Simulation summary

When orthorhombic AuPd$_2$V (#47) is calculated with r²SCAN, the ΔH$_f$ is -0.25 eV atom⁻¹. When tetragonal Ga$_2$Hf$_2$Ir (#128) is calculated with r²SCAN, the solar absorptivity of the opaque material is 49 %, the T$_{vis}$ of a 10 nm film is 22 %, the spectral extent of optical hyperbolicity is 0.00 eV and the mean ε2 over 800–2500 nm (interband only, no Drude term) is 23.